1. ZnAlBO4 (I-4): B1WC theoretical band gap 5.78 eV
2. IrCu8 (I4/mmm), uniaxially strained by +0.75% along [110]: HSE theoretical band gap 0.00 eV